Calculated properties

Q: What does SCAN+rVV10 give for tetragonal BaSr3In4As2P2 [I4mm] (1/1 SL)?
A: The calculated band gap is 0.00 eV.

Task: estimate the r2SCAN meta-GGA result for Cs2MoI3Br3 [P-3m1] (2 + 2 superlattice).
Answer: magnetic moment 0.22 μB per atom